rev-vdW-DF2 run on TaCl5* on TaSi2(10-12) (Si-terminated) with 13.8 H per nm² pre-adsorbed, simulation cell of 1.53 nm² in the surface plane finished: maximum Ta-Cl bond length within the adsorbate = 2.34 Å